Simulation summary

Formula & Symmetry & System & Method & Result & expt. \\
\hline
CuGa$_{4}$AlTe$_{8}$ & P$\bar{4}$2m & $\mathrm{In_{Ga}}$, 1 in 8 & HSE06 & computed widest gap near the Fermi level 1.000 eV; computed gap between filled and empty levels 1.000 eV & - \\
ZnTiO$_{3}$ & Cmc2$_{1}$ & - & HSE06 & lattice constant a 3.014 Å; lattice constant b 13.73 Å; lattice constant c 5.093 Å; density 5.082 g/cm³; mean distance to the nearest neighbour 1.887 Å; shortest distance between two atoms 1.831 Å & ZnTiO3 (R-3): density 5.12 g/cm³ (298 K) \\
ReMo$_{3}$S$_{6}$Te$_{2}$ & Pmm2 & - & r²SCAN+D3(BJ) & energy of formation -0.73 eV/atom & - \\
MgCdSTe & R3m & (11$\bar{2}$0) face, 4.3 Å film & PBEsol & ionization energy 5.92 eV & - \\